AlB2-type YSi2(11-20) surface, 4.1 Å film by GGA-PBE => computed VBM–CBM gap 0.00 eV [observed: bulk YSi2 (phase not stated): band gap 0 eV (metallic, no gap)]
ZnCdHfSnO6 in R3 by MACE-MPA-0 (machine-learned potential) => c44 72.46 GPa, maximum zone-centre vibrational frequency of the computational cell 707.7 cm⁻¹, energy of mixing ΔE_mix (reference states: Zn2HfSnO6 and Cd2HfSnO6, both in space group R3) 14.08 meV/atom
Sb4Se3Te3 in P-1, neutral missing antimony atom (site 1 of 2), 30-atom cell, from the pure elements by r2SCAN+rVV10 (remark: doubtful: it includes the strain energy of another functional's geometry) => E_f 1.19 eV
L12 Pd3Fe in Pm-3m, (111) surface, 6.6 Å film by r²SCAN => density of states within about 0.2 eV of the Fermi energy 0.706 states/eV per atom, spin polarization near E_F -40.68 %, highest spin magnetic moment among all atomic sites 3.507 μB
SnS(010) surface in Pnma, 6.0 Å film by GGA-PBE => computed VBM–CBM gap 0.68 eV [observed: bulk SnS (herzenbergite, Pnma): band gap 1.1 eV (indirect)]
WGeSi in Cm, neutral Si vacancy (next to 5 Ge and 5 W), 36-atom cell, from the pure elements by PET-MAD-S 1.6 (machine-learned potential) => E_f 1.20 eV
AuPd in R-3m, neutral hydrogen at an interstitial site, 32-atom cell by GGA-PBE => density of states within about 0.4 eV of the Fermi energy 0.593 states/eV per atom
Al6Ni5Rh in P4/mmm by GGA-PBE => density of states within about 0.4 eV of the Fermi energy 0.428 states/eV per atom
Mg3Sb2 in P-3m1, neutral missing magnesium atom (6-fold site), 30-atom cell by GGA-PBE => mean radial displacement of the defect's first coordination shell (positive outward) 0.059 Å, largest displacement of a host atom 0.111 Å
Al2GaNAs2 in Imm2, neutral missing gallium atom, 30-atom cell by SCAN => density of states within about 0.4 eV of the Fermi energy 0.130 states/eV per atom
H4FeO2Cl2 in C2/m, (110) surface, 5.8 Å film by r²SCAN => highest spin magnetic moment among all atomic sites 3.634 μB
MgNaBO3 in C2/c, germanium on the boron site, 16.7% Ge by LAK => net spin magnetization integrated over the cell 1 μB, highest spin magnetic moment among all atomic sites 0.344 μB
ZnCu7 in P2/m, neutral missing copper atom (site 4 of 5), 32-atom cell, Zn-rich by r2SCAN+rVV10 (remark: doubtful: it includes the strain energy of another functional's geometry) => E_f 1.15 eV
MoWGeSi3(010) surface in Amm2, 4.6 Å film by PW91 => work function Φ 4.40 eV
AlN(11-20) surface, 6.2 Å film by GGA-PBEsol => computed lowest direct band-gap energy E_dir 2.811 eV [observed: bulk AlN (wurtzite, P63mc): band gap 6.2 eV (298 K)]
TaZrHf2O8 in Amm2, neutral missing oxygen atom (site 6 of 6), 24-atom cell by GGA-PBEsol => mean radial displacement of the defect's first coordination shell (positive outward) -0.054 Å, largest displacement of a host atom 0.382 Å
W2GeSi3 in Amm2 by rSCAN => computed VBM–CBM gap 0.00 eV
AuPt3(001) surface in C2/c, 4.6 Å film by GGA-PBE => work function Φ 5.61 eV
PbRuFe2(110) surface in Fm-3m, 4.3 Å film by GGA-PBE => density of states within about 0.2 eV of the Fermi energy 1.015 states/eV per atom, spin polarization near E_F -31.27 %, highest spin magnetic moment among all atomic sites 2.650 μB
BC8 C(001) surface, 8.9 Å film, hydrogen-capped by SCC-DFTB+LJ (tight binding) => computed lowest direct band-gap energy E_dir 5.155 eV [observed: bulk C (diamond, Fd-3m): smallest direct gap 7.3 eV (Γ25'v to Γ15c)]
GeSe, chlorine on the selenium site in a sheet, under -1% of biaxial strain in its plane, 1 in 16 by PBE+D3(BJ) (remark: doubtful: it includes the strain energy of another functional's geometry) => substitutional energy 0.51 eV
ZnCsBr3 in P6_3/mmc by HSE06@PBE => computed VBM–CBM gap 4.54 eV
MoZrN2 in P-6m2, neutral zirconium-on-molybdenum antisite defect, 36-atom cell, from the pure elements by PET-MAD-S 1.6 (machine-learned potential) => E_f -2.78 eV
3C-SiC by GGA-PBE => bulk modulus 213 GPa [observed: bulk modulus 225 GPa (cubic)]
zinc-blende AlP in F-43m by HSE06@PBE => computed VBM–CBM gap 2.31 eV [observed: band gap 2.5 eV (300 K)]
WMoO6 in P4mm by GGA-PBEsol => computed E_LUMO − E_HOMO 0.117 eV
hexagonal close-packed Rh(10-11) surface, 12.3 Å film by SCAN => density of states within about 0.2 eV of the Fermi energy 1.573 states/eV per atom
α-cristobalite-like CO2(001) surface, 4.2 Å film by PBE+D4 => computed lowest direct band-gap energy E_dir 5.511 eV
Cu3Co3Fe2 in P4mm, neutral missing cobalt atom (next to 4 Co, 4 Cu and 4 Fe), 32-atom cell, from the pure elements by GGA-PBEsol => E_f 1.65 eV
Sr2PbMgNb2O9 in P-3m1 by MACE-MPA-0 (machine-learned potential) (remark: doubtful: the cell and its end members may not have kept one structure) => energy of mixing ΔE_mix (reference states: Sr3MgNb2O9 and Pb3MgNb2O9, both in space group P-3m1) -1.537 meV/atom
Ni3Ge2 in P-6m2, (11-20) surface, 5.8 Å film by GGA-PBEsol => density of states within about 0.2 eV of the Fermi energy 0.617 states/eV per atom
RuNiSi2 in P21, (001) surface, 13.7 Å film by GGA-PBEsol => computed VBM–CBM gap 0.00 eV